First-principles data

When La4AgGaO8 (lanthanum silver gallium oxide) (space group #12) is calculated with PBEsol, the average distance from the Ag site to its 4 nearest neighbors is 2.259 Å.